Computed values

Within HSE06 at r2SCAN's lattice, Mn on Ga's site next to S on N's site in wurtzite GaN in P63mc (charge 0, Cs symmetry, local vibrational mode: the 2nd highest of 3, in a phonon gap) (remark: its lab check passed, but had no case like this) is found to have a harmonic wavenumber of 409 cm-1.
A gain peak (mostly the up-and-down vibration of H bonded to three Mo) in the infrared difference spectrum (after less before, reacting groups only, field normal to the surface, 20 cm-1 line width) of the step OH* → O* + H* (earlier: OH is adsorbed alone) on bare molybdenum (110) substrate (slab model with a cell area of 1.1 nm²) was studied in r2SCAN+rVV10 (remark: such values missed their lab check in r2SCAN+rVV10; the product may have lower forms), where its harmonic wavenumber equals 1188 cm-1.
Within rev-vdW-DF2, the band of the bend of OH bonded to Si (mixed with the Si-O stretch of OH bonded to Si; 2 modes per cell) at the reacting site before the step O-SiMe3* + InMe3 → O-InMe2* + SiMe4 (earlier: SiMe3(NMe2) binds at O-H and loses NMe2 as HNMe2) on α-cristobalite SiO2(101) with a single-silanol density of 4.9 nm⁻² (slab model with a cell area of 1.6 nm²) (remark: such values missed their lab check in r2SCAN+rVV10) is found to have a harmonic wavenumber (intensity-weighted mean) of 879 cm-1.
A magnesium substitutional on silicon paired with a vanadium substitutional on silicon in 4H-carborundum in #186 (4H polytype, charge +1, Cs symmetry, local vibrational mode: the 2nd highest of 4, mostly of atoms other than the defect's Mg, in a phonon gap) was studied in HSE06 at r2SCAN's lattice (remark: its lab check passed, but had no case like this), where its harmonic wavenumber equals 660 cm-1.
Al on Zr's site next to C on O's site in monoclinic ZrO2 in P21/c (charge +2, at a 3-fold site of O, C1 symmetry, local vibrational mode: the 2nd highest of 2, mainly a stretch of O-C) was studied in RPBE at r2SCAN's lattice (remark: its lab check passed, but had no case like this), where its harmonic wavenumber equals 995 cm-1.
Interstitial hydrogen in tetragonal strontium titanium trioxide (charge +1, C1 but nearly C2v symmetry, local vibrational mode: the 2nd highest of 2, a bend or wag of H across its bond to O) was studied in PBEsol at r2SCAN's lattice (remark: the perfect host has unstable modes in r2SCAN), where its harmonic wavenumber equals 967 cm-1.
Within DFT-PBEsol, the band of the antisymmetric Ge-H stretch of GeH3 bonded to Ge (one mode per cell) at the reacting site after the step Ge2H6(g) → GeH3* + GeH3* (at two bonded surface atoms (bare Si and bare Ge)) on otherwise H-covered Si(110) (1.3 nm² cell) (remark: the product may have lower forms) is found to have a harmonic wavenumber of 2074 cm-1.
Within DFT-PBEsol, the band of the bend of OH bonded to two Al and Ru (the lower in wavenumber of 2 such; one mode per cell) at the reacting site after the step Ru(dmbd)(CO)3 → Ru(dmbd)(CO)2* + CO (dmbd = 2,3-dimethylbutadiene) on hydroxylated α-Al2O3(0001), with 15.3 bridging OH per nm² (1.4 nm² cell) (remark: such values missed their lab check in r2SCAN+rVV10; the product may have lower forms) is found to have a harmonic wavenumber of 822 cm-1.
Within HSE06-D3(BJ), the band of the bend of NH bonded to two Si (the higher in wavenumber of 2 such; 2 modes per cell) at the reacting site before the step O-H* + HfCl4 → O-HfCl3* + HCl on β-Si3N4(0001) with 6.0 OH and 6.0 NH per nm² (1.5 nm² cell) (remark: such values missed their lab check in r2SCAN+rVV10) is found to have a harmonic wavenumber (intensity-weighted mean) of 1205 cm-1.
A beryllium substitutional on gallium paired with a chlorine substitutional on oxygen in monoclinic gallium sesquioxide (charge +2, at a 4-fold site of Ga and a 3-fold site of O, C1 symmetry, local vibrational mode: the highest of 2) was studied in DFT-r2SCAN (remark: its lab check passed, but had no case like this; the ground state's spin is unsure), where its harmonic wavenumber equals 890 cm-1.
A nitrogen substitutional on oxygen paired with the oxygen vacancy in A-lanthanum sesquioxide (charge 0, at a 4-fold site of O and a 6-fold site of O, Cs symmetry, local vibrational mode: the only one) was studied in HSE06 at r2SCAN's lattice (remark: its lab check passed, but had no case like this; may lie within the host's longitudinal optical band), where its harmonic wavenumber equals 564 cm-1.
Within r2SCAN+rVV10, the band of the bend of NH bonded to three Al (the higher in wavenumber of 2 such; one mode per cell) at the reacting site after the step O-H* + HfCl4 → O-HfCl3* + HCl on saturated AlN(10-10) with one Al–OH bond per topmost Al and one N–H bond per topmost N (slab model with a cell area of 0.9 nm²) (remark: the product may have lower forms) is found to have a harmonic wavenumber of 1010 cm-1 and a harmonic wavenumber with D in place of H of 770 cm-1.